* trigonal MgO2H2(0001)/trigonal SrMg2Sb2(0001) junction, lattice match 2: r²SCAN+rVV10 with HSE06 band edges valence band offset of MgO2H2 with respect to SrMg2Sb2 -4.56 eV, conduction band offset of MgO2H2 with respect to SrMg2Sb2 0.689 eV
* Fm-3m Mg2Si(111) on Fm-3m Mg2Ge(111): r²SCAN+rVV10 with HSE06 band edges valence band offset of Mg2Si with respect to Mg2Ge -0.201 eV, conduction band offset of Mg2Si with respect to Mg2Ge -0.0850 eV
* P21/m V2O5(001) on R-3m Bi2Te2S(0001): r²SCAN+rVV10 with HSE06 band edges valence band offset of V2O5 with respect to Bi2Te2S -2.54 eV, conduction band offset of V2O5 with respect to Bi2Te2S 0.0639 eV
* zircon-type HfSiO4(100)/tetragonal PbTiO3(100) junction: r²SCAN+rVV10 with HSE06 band edges valence band offset of HfSiO4 with respect to PbTiO3 -1.16 eV, conduction band offset of HfSiO4 with respect to PbTiO3 3.27 eV
* P-3m1 La2O3(0001) on R3m InSe(0001): r²SCAN+rVV10 with HSE06 band edges valence band offset of La2O3 with respect to InSe -0.313 eV, conduction band offset of La2O3 with respect to InSe 3.84 eV
* cubic CaF2(111)/β-TeO3(10-11) junction: r²SCAN+rVV10 with HSE06 band edges valence band offset of CaF2 with respect to TeO3 -0.437 eV, conduction band offset of CaF2 with respect to TeO3 5.91 eV
* cubic AgCl(100)/rhombohedral KBrO3(11-20) junction: r²SCAN+rVV10 with HSE06 band edges valence band offset of AgCl with respect to KBrO3 1.33 eV, conduction band offset of AgCl with respect to KBrO3 -1.09 eV
* cubic ZnS(110)/SiO2(110) (I-42d) junction: r²SCAN+rVV10 with HSE06 band edges valence band offset of ZnS with respect to SiO2 2.83 eV, conduction band offset of ZnS with respect to SiO2 -1.59 eV [measured: the interface of SiO2 with ZnS: valence band offset 2.8 eV (ZnS's edge is the higher, (111) face)]
* monoclinic Al2Ge2O7(110)/monoclinic BiScO3(010) junction: r²SCAN+rVV10 with HSE06 band edges valence band offset of Al2Ge2O7 with respect to BiScO3 -1.08 eV, conduction band offset of Al2Ge2O7 with respect to BiScO3 0.991 eV
* orthorhombic CsPbBr3(010)/cubic InP(100) junction: r²SCAN+rVV10 with HSE06 band edges valence band offset of CsPbBr3 with respect to InP 0.145 eV, conduction band offset of CsPbBr3 with respect to InP 0.431 eV
* hexagonal MoSe2(0001)/rhombohedral Al2O3(0001) junction: r²SCAN+rVV10 with HSE06 band edges valence band offset of MoSe2 with respect to Al2O3 2.03 eV, conduction band offset of MoSe2 with respect to Al2O3 -4.77 eV
* hexagonal MoSe2(0001)/hexagonal WS2(0001) junction: r²SCAN+rVV10 with HSE06 band edges valence band offset of MoSe2 with respect to WS2 0.261 eV, conduction band offset of MoSe2 with respect to WS2 0.159 eV
* P63mc AlN(10-10) on I41/amd ScVO4(110): r²SCAN+rVV10 with HSE06 band edges valence band offset of AlN with respect to ScVO4 1.37 eV, conduction band offset of AlN with respect to ScVO4 2.87 eV
* cubic AlAs(110)/cubic ZnSe(110) junction: r²SCAN+rVV10 with HSE06 band edges valence band offset of AlAs with respect to ZnSe 0.566 eV, conduction band offset of AlAs with respect to ZnSe 0.205 eV [measured: the interface of AlAs with ZnSe: valence band offset 0.2 eV (in size, (001) face, Se-rich interface)]
* P63mc InN(11-20) on Pm-3m BaSnO3(100): r²SCAN+rVV10 with HSE06 band edges valence band offset of InN with respect to BaSnO3 2.07 eV, conduction band offset of InN with respect to BaSnO3 0.167 eV
* P63mc ZnO(11-20) on R-3m CaCN2(01-12): r²SCAN+rVV10 with HSE06 band edges valence band offset of ZnO with respect to CaCN2 -0.900 eV, conduction band offset of ZnO with respect to CaCN2 -3.23 eV
* R-3m CdCl2(0001) on F-43m ZnSe(111)A: r²SCAN+rVV10 with HSE06 band edges valence band offset of CdCl2 with respect to ZnSe -3.69 eV, conduction band offset of CdCl2 with respect to ZnSe -1.17 eV
* cubic CuCl(110)/palmierite-type Sr3V2O8(01-12) junction: r²SCAN+rVV10 with HSE06 band edges valence band offset of CuCl with respect to Sr3V2O8 2.94 eV, conduction band offset of CuCl with respect to Sr3V2O8 0.0680 eV
* zinc-blende ZnTe(110)/cubic CdS(110) junction: r²SCAN+rVV10 with HSE06 band edges valence band offset of ZnTe with respect to CdS 1.29 eV, conduction band offset of ZnTe with respect to CdS 1.21 eV
* tetragonal BiOF(001)/tetragonal BiOCl(001) junction: r²SCAN+rVV10 with HSE06 band edges valence band offset of BiOF with respect to BiOCl 0.462 eV, conduction band offset of BiOF with respect to BiOCl 1.30 eV
* cubic CaF2(111)/tetragonal Sr2TiO4(001) junction: r²SCAN+rVV10 with HSE06 band edges valence band offset of CaF2 with respect to Sr2TiO4 -4.00 eV, conduction band offset of CaF2 with respect to Sr2TiO4 1.95 eV
* cubic BaF2(111)/α-Zn2SiO4(12-3-1) junction, lattice match 2: r²SCAN+rVV10 with HSE06 band edges valence band offset of BaF2 with respect to Zn2SiO4 -1.99 eV, conduction band offset of BaF2 with respect to Zn2SiO4 2.00 eV
* cubic CaO(100)/hexagonal InGaO3(10-12) junction: r²SCAN+rVV10 with HSE06 band edges valence band offset of CaO with respect to InGaO3 1.39 eV, conduction band offset of CaO with respect to InGaO3 3.40 eV
* cubic LaAlO3(110)/rhombohedral BiFeO3(11-20) junction: r²SCAN+rVV10 with HSE06 band edges valence band offset of LaAlO3 with respect to BiFeO3 -0.837 eV, conduction band offset of LaAlO3 with respect to BiFeO3 0.652 eV
* Pnma MoO3(100) on I-42d CuInSe2(110): r²SCAN+rVV10 with HSE06 band edges valence band offset of MoO3 with respect to CuInSe2 -2.70 eV, conduction band offset of MoO3 with respect to CuInSe2 -0.243 eV
* cubic Si(110)/monoclinic Cu2GeS3(010) junction: r²SCAN+rVV10 with HSE06 band edges valence band offset of Si with respect to Cu2GeS3 0.249 eV, conduction band offset of Si with respect to Cu2GeS3 0.135 eV
* hexagonal BN(0001)/tetragonal Ba2SnO4(001) junction: r²SCAN+rVV10 with HSE06 band edges valence band offset of BN with respect to Ba2SnO4 -1.44 eV, conduction band offset of BN with respect to Ba2SnO4 -0.344 eV
* tetragonal HfO2(001)/cubic GaAs(100) junction: r²SCAN+rVV10 with HSE06 band edges valence band offset of HfO2 with respect to GaAs -4.62 eV, conduction band offset of HfO2 with respect to GaAs 0.381 eV [measured: the interface of GaAs with HfO2: valence band offset 2.59 eV (GaAs's edge is the higher, film, HR-XPS core-level); the interface of HfO2 with GaAs: conduction band offset 1.9 eV (in size)]
* hexagonal InGaO3(10-12)/cubic CdTe(110) junction: r²SCAN+rVV10 with HSE06 band edges valence band offset of InGaO3 with respect to CdTe -3.02 eV, conduction band offset of InGaO3 with respect to CdTe -1.02 eV
* cubic NaBr(110)/cubic Y3Al5O12(110) junction: r²SCAN+rVV10 with HSE06 band edges valence band offset of NaBr with respect to Y3Al5O12 0.176 eV, conduction band offset of NaBr with respect to Y3Al5O12 -0.734 eV
* cubic TiPtGe(110)/rhombohedral CuAlO2(01-12) junction: r²SCAN+rVV10 with HSE06 band edges valence band offset of TiPtGe with respect to CuAlO2 1.42 eV, conduction band offset of TiPtGe with respect to CuAlO2 -0.569 eV
* orthorhombic Zn2SnO4(100) [spinel (110)]/tetragonal HfO2(100) junction: r²SCAN+rVV10 with HSE06 band edges valence band offset of Zn2SnO4 with respect to HfO2 0.811 eV, conduction band offset of Zn2SnO4 with respect to HfO2 -2.68 eV